transition-state theory on RPBE//r2SCAN+rVV10 gives the etch step (*O)SiF3 + HF(g) → *OH + SiF4(g) (HF breaking the last Si-O back bond; once the site has reacted with 1 HF) on α-quartz SiO2(0001) with 9.7 geminal silanols per nm² (1.44 nm² cell) (remark: r2SCAN+rVV10 missed its lab check on barriers; a higher saddle may lie on the way) a log10 of the rate per vacant site in s⁻¹ for barrier crossing from the gas phase, 1 Torr and 25 °C of -24.5, a log10 of the rate per vacant site in s⁻¹ for barrier crossing from the gas phase, 1 Torr and 250 °C of -13.4 and a log10 of the rate per vacant site in s⁻¹ for barrier crossing from the gas phase, 1 Torr and 600 °C of -7.4.

transition-state theory on r2SCAN+rVV10 predicts that the reaction SiH4(g) + H* → SiH3* + H2(g) (exchange with a surface group; the molecule's Si atom gives one of its own H atoms to the leaving group, and takes the surface's) at a surface Si atom on H-terminated Si(001)-(2×1) under +1.5% in-plane strain (surface supercell of 2.44 nm²) (remark: not checked against measurements) has a log₁₀ of the rate of crossing the barrier from the gas, per free site, in s⁻¹, at p = 1 Torr and T = 400 °C of -11.2, a log₁₀ of the rate of crossing the barrier from the gas, per free site, in s⁻¹, at p = 1 Torr and T = 600 °C of -7.3, a log₁₀ of the rate of crossing the barrier from the gas, per free site, in s⁻¹, at p = 1 Torr and T = 800 °C of -4.8 and a log₁₀ of the rate of crossing the barrier from the gas, per free site, in s⁻¹, at p = 1 Torr and T = 1000 °C of -3.1.